Bi2 Mg1 O6 Sn1 (Cm) | DFT-PBE | shortest Bi–neighbor distance in the first coordination shell: 2.141 Å | d_max from Bi to its first coordination shell: 2.618 Å
BiScO3 (R3c) | DFT-PBEsol (remark: doubtful) | shortest Bi–neighbor distance in the first coordination shell: 2.320 Å | d_max from Bi to its first coordination shell: 2.468 Å
Ni3Sn2Bi2 (Cm) | DFT-PBEsol | shortest Bi–neighbor distance in the first coordination shell: 2.644 Å | d_max from Bi to its first coordination shell: 2.807 Å
Bi4 Ni3 (C2/m) | DFT-PBE | shortest Bi–neighbor distance in the first coordination shell: 2.712 Å